Computed values

| formula | space group | case | theory | remark | result | measured |
|---|---|---|---|---|---|---|
| BiSbSeTe₂ | R3m, #160 | P = 6 GPa | PBE+D3 | - | lowest zone-center optical phonon frequency (negative if imaginary) 58.14 cm^-1 | - |
| Pb₃SSe₂ | P3̄m1, #164 | - | DFT (PBEsol) | - | lowest zone-center optical phonon frequency (negative if imaginary) -89.92 cm^-1 | - |
| WVGe₂Si₂ | P4mm, #99 | - | MACE-MPA-0 (machine-learned potential) | - | lowest zone-center optical phonon frequency (negative if imaginary) 102.4 cm^-1 | - |
| ZrCo₃B₂ | P6/mmm, #191 | - | DFT (PBE) | - | lowest zone-center optical phonon frequency (negative if imaginary) 140.4 cm^-1 | - |
| CuPt-ordered GaP₀.₅As₀.₅ | - | biaxially strained by -0.75% in the (112̄0) plane | PET-OMat-S (machine-learned potential) | - | lowest zone-center optical phonon frequency (negative if imaginary) 62.16 cm^-1 | - |
| ordered Zr₀.₅Ti₀.₅O₂ | R3̄m, #166 | - | DFT (PBEsol) | - | lowest zone-center optical phonon frequency (negative if imaginary) -181.3 cm^-1; one-third of the trace of the high-frequency dielectric tensor 7.888; direction-averaged n(0) 2.808 | Zr0.5Ti0.5O2 (Pbcn): refractive index = 2.2 (film, at 500 nm) |
| boron nitride (BN) | P6̄m2, #187 | biaxially strained by +1.5% in the (0001) plane | GFN1-xTB (tight binding) | - | lowest zone-center optical phonon frequency (negative if imaginary) 11.90 cm^-1 | - |
| Zn3S2Te | I-4m2 | -4.5% biaxial strain in the (001) plane | SevenNet-0 (machine-learned potential) | - | lowest zone-center optical phonon frequency (negative if imaginary) 45.13 cm^-1 | - |
| NiCu2 | Fm-3m | - | MACE-MPA-0 (machine-learned potential) | - | lowest zone-center optical phonon frequency (negative if imaginary) 160.9 cm^-1 | - |
| Ru7Si4 | P-6m2 | - | MACE-MPA-0 (machine-learned potential) | - | lowest zone-center optical phonon frequency (negative if imaginary) 55.78 cm^-1 | - |
| InZnAs | F4̄3m, #216 | - | DFT (PBEsol) | - | lowest zone-center optical phonon frequency (negative if imaginary) 93.40 cm^-1 | - |
| LiBi | P4/mmm | +0.8% uniaxial strain along [100] | DFT (PBEsol) | doubtful: the k-mesh, or the interpolation on it, may be too coarse | lowest zone-center optical phonon frequency (negative if imaginary) 180.7 cm^-1 | - |
| HfTaN₂ | P6̄m2, #187 | under uniaxial strain of +1.5% in the [0001] direction | PET-OMAD-S (machine-learned potential) | - | lowest zone-center optical phonon frequency (negative if imaginary) 109.3 cm^-1 | - |
| spinel manganese thiochromite | - | - | r2SCAN meta-GGA | not the ground state | lowest zone-center optical phonon frequency (negative if imaginary) 133.3 cm^-1 | - |
| LiMg | P6̄m2, #187 | biaxially strained by -0.75% in the (101̄0) plane | MEAM (force field) | - | lowest zone-center optical phonon frequency (negative if imaginary) 93.10 cm^-1 | - |
| aluminum nitride (AlN) | - | biaxially strained by -1% in the (0001) plane | DFT (PBE) | - | lowest zone-center optical phonon frequency (negative if imaginary) 232.2 cm^-1; one-third of the trace of the high-frequency dielectric tensor 4.539 | unstrained AlN (P63mc): electronic permittivity = 4.6 |
| HfWO₅ | Pmn2₁, #31 | - | MACE-MPA-0 (machine-learned potential) | - | lowest zone-center optical phonon frequency (negative if imaginary) 35.25 cm^-1 | - |
| Mo₃Ag | Pm3̄m, #221 | - | PET-OMat-S (machine-learned potential) | - | lowest zone-center optical phonon frequency (negative if imaginary) 127.3 cm^-1 | - |
| CaZrAg₂Pb₂ | P6̄2m, #189 | - | DFT (PBE) | - | lowest zone-center optical phonon frequency (negative if imaginary) 13.35 cm^-1 | - |
| wurtzite CdS | P63mc | at 1 GPa | DFT (PBE) | - | lowest zone-center optical phonon frequency (negative if imaginary) 41.43 cm^-1 | - |
| ZrAlB₄ | Pmmm, #47 | - | PET-MAD-S 1.6 (machine-learned potential) | - | lowest zone-center optical phonon frequency (negative if imaginary) 144.4 cm^-1 | - |
| ordered MgSn₀.₅Si₀.₅N₂ | I4̄, #82 | under uniaxial strain of +1.6% in the [001] direction, other dimensions fixed | DFT (PBE) | - | lowest zone-center optical phonon frequency (negative if imaginary) 221.5 cm^-1; one-third of the trace of the high-frequency dielectric tensor 5.354; direction-averaged n(0) 2.314; birefringence (ne − no) 0.096 | - |
| La₂Pd₂Pb | P4/mbm, #127 | - | PET-MAD-S 1.6 (machine-learned potential) | - | lowest zone-center optical phonon frequency (negative if imaginary) 45.47 cm^-1 | - |
| ordered InP₀.₅As₀.₅ | P4̄m2, #115 | applied [110]–[001] shear of +2.4% | PET-OMAD-S (machine-learned potential) | - | lowest zone-center optical phonon frequency (negative if imaginary) 57.08 cm^-1 | - |
| Fe₂CoPd | P4/mmm, #123 | - | DFT-LDA | - | lowest zone-center optical phonon frequency (negative if imaginary) 135.5 cm^-1 | - |
| B2 YZn | Pm3̄m, #221 | biaxially strained by +2% in the (111) plane | r2SCAN meta-GGA | - | lowest zone-center optical phonon frequency (negative if imaginary) 133.1 cm^-1 | - |
| BaSc₂ZrO₆ | P4/mmm, #123 | - | rigid-ion Morse (force field) | - | lowest zone-center optical phonon frequency (negative if imaginary) -216.8 cm^-1 | - |
| Cd2SeSO8 | Pm | - | SevenNet-0 (machine-learned potential) | - | lowest zone-center optical phonon frequency (negative if imaginary) 58.31 cm^-1 | - |
| Ta₄CN₃ | P3̄m1, #164 | - | MACE-MPA-0 (machine-learned potential) | - | lowest zone-center optical phonon frequency (negative if imaginary) 52.40 cm^-1 | - |
| sinoite (disilicon dinitride oxide) | - | under uniaxial strain of +2% in the [100] direction | DFT-LDA | - | lowest zone-center optical phonon frequency (negative if imaginary) 182.7 cm^-1 | - |
| tungsten disulfide (WS₂) | - | two-dimensional structure, +1.5% in-plane biaxial strain | DFT (PBEsol) | - | lowest zone-center optical phonon frequency (negative if imaginary) 291.1 cm^-1 | - |
| In₂Ga₂P₃Bi | Cm, #8 | - | PET-OMat-S (machine-learned potential) | - | lowest zone-center optical phonon frequency (negative if imaginary) 35.10 cm^-1 | - |